Calculations on Cd2Pb4I11Br (space group Pm) (on the lattice of Sr2Pb4I11Br) with DD-r2SCANH+SOC yield a calculated smallest valence-to-conduction band gap at the same k-point of 2.676 eV. Calculations on ScNbO4 (space group No. 65) (uniaxially strained by -1.6% along [100]) with G0W0+BSE yield an exciton binding energy (lowest direct state) of 0.595 eV and a 589 nm refractive index with excitonic contributions included of 2.375.